DFT results

- H_ad on free-standing ML SnO: HSE06 favored charge state with the Fermi energy at the gap centre 1 e, upper end of the range of stable charges 1 e, lowest thermodynamically stable charge state -1 e